Simulation summary

compound; system; method; remark; EFS − E(DB⁰) − E(HF, gas) [eV]
a Ge dangling bond (backed by two Si and one Ge) near the interface of SiO2 on relaxed Si0.25Ge0.75(001); 0.9 Å into the Si0.25Ge0.75 from interface 1, total charge 0, reaction: Ge• + HF → Ge-F + H; HSE06; "one path at one site in one model; the released atom ends up bonded, not free; an end point may not be fully relaxed; the products have a lower arrangement; not checked against measurements"; 0.32
unsaturated bond on a Ga atom bonded to three N atoms, close to the interface of SiO2 on the polar faces of Al0.25Ga0.75N; 0.6 Å into the Al0.25Ga0.75N from interface 1, the metal face, (0001), of Al0.25Ga0.75N against SiO2, total charge 0, reaction: among the atoms of Ga• + HF, a step that breaks F-H and forms Al-F and O-H; r2SCAN; "one path at one site in one model; an end point may not be fully relaxed; the path dips below its end; not checked against measurements"; -1.71